First-principles data

[PBE] Y2TaNbO8 (C222) (remark: doubtful): electron effective mass = 0.50 m_e
[WC] MgZn2O3 (P3m1): electron effective mass = 0.20 m_e
[r²SCAN] Cs2SnGeBr6 (P4/m): electron effective mass = 0.10 m_e
[PBEsol] Ca4GeN4 (P21/c), biaxially strained by -3% in the (010) plane: electron effective mass = 0.37 m_e
[PBEsol] SnCdSe2, two-dimensional crystal: electron effective mass = 0.31 m_e
[revTPSS] 15R-SiC (R3m), -1.2% biaxial strain in the (0001) plane: electron effective mass = 0.34 m_e [lab value: unstrained SiC (15R, R3m): electron mass = 1 m_e]
[PBE] ordered In0.4Al0.6As (R3m): electron effective mass = 0.07 m_e
[GFN1-xTB (tight binding)] ordered Ge0.2Si0.8C (Cm), P = 8 GPa: electron effective mass = 0.41 m_e
[PW91] tetragonal zirconia, +1% strain along the [001] axis, no transverse cell relaxation: electron effective mass = 0.78 m_e
[PBE+D4] Cu2MgSi2O6 (R-3): electron effective mass = 0.57 m_e
[r²SCAN] SrCaPt3O8 (R3m): electron effective mass = 1.58 m_e
[r²SCAN] diopside (CaMgSi2O6) (C2/c), +2% biaxial strain in the (001) plane, other dimensions held: electron effective mass = 0.45 m_e
[AM05] cubic PbHfO3 (Pm-3m): electron effective mass = 0.27 m_e
[LDA] In3Ga5Se6S2 (P3m1): electron effective mass = 0.10 m_e
[PBEsol] Cu2GaAlSe4 (I-4), +3% strain along the [100] axis, no transverse cell relaxation: electron effective mass = 0.06 m_e
[PBE+D3(BJ)] TiPtS4 (P2/m) (remark: doubtful: the gap is so narrow that the bands may be inverted): electron effective mass = 0.41 m_e
[PBE] Sr2ScTaO6 (P4/mmm) (remark: doubtful): electron effective mass = 0.43 m_e
[PW91] sodium orthoantimonate (Na3SbO4) (P-43n), biaxially strained by +1% in the (111) plane: electron effective mass = 0.43 m_e
[BLYP] ordered Hf0.5Zr0.5O2 (Pc), biaxially strained by -1.5% in the (001) plane: electron effective mass = 2.09 m_e
[PW91] defect chalcopyrite cadmium gallium telluride (I-4): electron effective mass = 0.12 m_e
[SCAN] ordered AlSb0.25As0.75 (P-43m), +3% strain along the [001] axis, no transverse cell relaxation: electron effective mass = 0.14 m_e
[PBEsol] CdZn2S2Se (P3m1), -2.4% biaxial strain in the (0001) plane: electron effective mass = 0.11 m_e
[optB88-vdW] Zr3Si3N8 (P-6), in the unit cell of Ge3Si3N8: electron effective mass = 0.49 m_e
[rSCAN] Ti3Si5C8 (P-4), on the lattice of Zr3Si5C8: electron effective mass = 0.76 m_e